Computed values

We ran r²SCAN on Cu2Ag5 (space group C2/m, #12) and found that its number of 3d electrons per copper atom in filled states is 9.8, its occupied Cu 3d band center relative to the Fermi level is -2.60 eV, its number of 4d electrons per silver atom in filled states is 9.9 and its occupied Ag 4d band center relative to the Fermi level is -4.89 eV.
We ran r²SCAN on Mn2Ni5As3 (space group Cmc21, #36) and found that its number of 4p electrons per arsenic atom in filled states is 4.0 and its occupied As 4p band center relative to the Fermi level is -5.25 eV.
We ran r²SCAN on LiAmO2 (space group Pnma, #62) and found that its number of 6d electrons per americium atom in filled states is 1.2, its occupied Am 6d band center relative to the Fermi level is -4.73 eV, its number of 5f electrons per americium atom in filled states is 6.3, its occupied Am 5f band center relative to the Fermi level is -1.07 eV, its number of 2p electrons per oxygen atom in filled states is 4.9 and its occupied O 2p band center relative to the Fermi level is -4.25 eV.
When mercury indium sulfide (space group Fd-3m, #227) is calculated with r²SCAN, the number of 5d electrons per mercury atom in filled states is 9.9, the occupied Hg 5d band centre relative to the VBM is -6.05 eV, the number of 5s electrons per indium atom in filled states is 0.9, the occupied In 5s band centre relative to the VBM is -5.69 eV, the number of 5p electrons per indium atom in filled states is 1.5 and the number of 3p electrons per sulfur atom in filled states is 4.8.
When Zr4Au2In5 (space group P2/m, #10) is calculated with r²SCAN, the number of 4d electrons per zirconium atom in filled states is 3.1, the occupied Zr 4d band center relative to the Fermi level is -1.80 eV, the number of 5d electrons per gold atom in filled states is 9.5, the occupied Au 5d band center relative to the Fermi level is -5.23 eV, the number of 5s electrons per indium atom in filled states is 1.1 and the occupied In 5s band center relative to the Fermi level is -5.93 eV.
We ran r²SCAN on Ta2Ru5Ge (space group Pbam, #55) and found that its number of 5d electrons per tantalum atom in filled states is 3.7, its occupied Ta 5d band center relative to the Fermi level is -3.19 eV, its number of 4d electrons per ruthenium atom in filled states is 7.3, its occupied Ru 4d band center relative to the Fermi level is -2.67 eV, its number of 4s electrons per germanium atom in filled states is 1.3 and its occupied Ge 4s band center relative to the Fermi level is -9.84 eV.
When NaLiSnF6 (space group P-31c, #163) is calculated with r²SCAN, the number of 5s electrons per tin atom in filled states is 0.5, the occupied Sn 5s band centre relative to the VBM is -4.79 eV, the number of 5p electrons per tin atom in filled states is 0.7, the occupied Sn 5p band centre relative to the VBM is -2.56 eV, the number of 2p electrons per fluorine atom in filled states is 5.7 and the occupied F 2p band centre relative to the VBM is -1.01 eV.
When RbTl2Br4 (space group P2/m, #10) is calculated with r²SCAN+rVV10, the number of 4p electrons per rubidium atom in filled states is 6.0, the occupied Rb 4p band centre relative to the VBM is -10.21 eV, the number of 6s electrons per thallium atom in filled states is 1.8, the occupied Tl 6s band centre relative to the VBM is -4.23 eV, the number of 6p electrons per thallium atom in filled states is 0.9 and the number of 4p electrons per bromine atom in filled states is 5.4.